## cubic ErAs(100) deposited on cubic BaZrO₃(100)
r2SCAN+rVV10 results
remark: this method failed a lab check: work of separation
work of separation: 1.41 J/m2

## cubic MgO(100)/cubic ZrOS(100) stack
r2SCAN+rVV10 with HSE06 band edges results
E_v(MgO) - E_v(ZrOS): -1.27 eV
E_c(MgO) - E_c(ZrOS): 1.94 eV

## tetragonal SnO₂(110)/cubic Si(110) stack
r2SCAN+rVV10 with HSE06 band edges results
E_v(SnO₂) - E_v(Si): -2.92 eV
E_c(SnO₂) - E_c(Si): -1.18 eV

## cubic Pt(110) deposited on tetragonal Pb₂ZrTiO₆(110) [perovskite (100)]
r2SCAN+rVV10 results
smallest cross-interface atomic separation: 2.12 Å
interface dipole Δ: 1.15 eV

## Fm-3m NaF(100) on Fm-3m PbTe(100)
r2SCAN+rVV10 results
work of separation: 0.286 J/m2
smallest cross-interface atomic separation: 3.00 Å
interface dipole Δ: -0.920 eV

## cubic LaS(100) deposited on hexagonal Cr₂AlC(101̄0)
r2SCAN+rVV10 results
work of separation: 1.28 J/m2
smallest cross-interface atomic separation: 2.37 Å
contact potential difference Φ(LaS) − Φ(Cr₂AlC): -2.43 eV

## trigonal BaMg₂Bi₂(0001) deposited on tetragonal Ba₂ZrO₄(001)
r2SCAN+rVV10 results
work of separation: 1.14 J/m2
smallest cross-interface atomic separation: 1.96 Å
interface dipole Δ: 3.04 eV

## tetragonal MgF₂(110) deposited on tetragonal HgCdTe₂(100) [zincblende (110)], fit 2
r2SCAN+rVV10 results
work of separation: 0.534 J/m2
smallest cross-interface atomic separation: 2.39 Å
interface dipole Δ: 0.517 eV

## TaS₂/single-layer α-In₂Se₃ (tetrahedral In down)
r2SCAN+rVV10 results
work per unit area to rigidly separate the interface: 0.260 J/m2
interlayer spacing at the contact: 3.34 Å
work function Φ of the contact: 6.13 eV
vacuum level shift on adding the 2D layer: 0.537 eV

## cubic HoTl(100) deposited on cubic NaCl(100)
r2SCAN+rVV10 results
smallest cross-interface atomic separation: 2.75 Å
interface dipole Δ: 1.66 eV

## Cs₃ScNb₂O₈ in P3̄m1, (0001) facet
DFT (r2SCAN) results
E_vac − E_VBM: 5.67 eV

## cubic SrF₂(110) deposited on hexagonal InN(112̄0), fit 3
r2SCAN+rVV10 results
work of separation: 0.665 J/m2
smallest cross-interface atomic separation: 2.14 Å
interface dipole Δ: -1.41 eV